formula	space group	case	method	remark	result
aluminium arsenide (AlAs)	-	germanium at the arsenic position (Ge<sub>As</sub>), charge state +1, 2 unpaired electrons, free-carrier scattering neglected	HSE06 (partly with r2SCAN force constants) + T-matrix and Boltzmann transport	the same calculation in r2SCAN missed its lab check on dopants that give free carriers; the defect's scattering is probably a little low; leaves out scattering by the defect's spin or reorientation; rough, as its electronic state depends on the k-points	lattice thermal conductivity at 300 K for a defect concentration of 1 × 10¹⁷ cm⁻³ 99.6 W/m·K; lattice thermal conductivity at 300 K for a defect concentration of 1 × 10¹⁸ cm⁻³ 95.7 W/m·K; lattice thermal conductivity (LTC) with 1 × 10^19 defects/cm^3 at T = 300 K 72.7 W/m·K; k<sub>ph</sub> (300 K, defect conc. 1e20 cm⁻³) 31.7 W/m·K; phononic thermal conductivity at 300 K with 1 × 10²¹ defects per cubic centimetre 10.7 W/m·K
monoclinic ZrO2	P21/c	Nb on Zr's site next to interstitial F, charge +1, spin 1/2, about C1 symmetry, nucleus: O with 3 Zr at 2.07 to 2.17 Å and 1 O at 2.25 Å, 2.25 Å from the atom with the most spin	PBEsol on HSE06 geometries	a lower, rearranged state exists	isotropic ¹⁷O HFCC -35.5 MHz; ¹⁷O dipolar hyperfine coupling T (A∥ = a<sub>iso</sub> + 2T) -35.4 MHz; eQV_zz/h at the ¹⁷O nucleus -3.16 MHz; local spin population from Voronoi analysis 0.224 electrons
AlF3	-	recoiling Al atom, α-AlF3 structure, bonded to 6 F, 176-atom cell at 0 K, kicked along [-0.73 1 -0.27 0.68], 43° from pointing at a bonded neighbour, on a line that passes 0.8 Å from the F atom 3.6 Å ahead	r2SCAN molecular dynamics	not checked against measurements	stored defect energy after relaxation (29.7 eV PKA) 6.52 eV
RuCp2 adsorbed on Al-terminated RuAl(100) precovered with 2.5 (Cp) per nm²	-	A = 1.61 nm²	optB88-vdW//rev-vdW-DF2	the same calculation in rev-vdW-DF2 missed its lab check on clean surfaces	energy of adsorption (negative = exothermic) -0.82 eV; E<sub>ads</sub> − E<sub>ads</sub>(clean surface), positive if weaker -0.20 eV